* barium yttrium oxide (BaY2O4) (#62): DFT-r2SCAN E_form -3.58 eV atom⁻¹
* LaIr2Ga3 (#63): DFT-r2SCAN E_form -0.75 eV atom⁻¹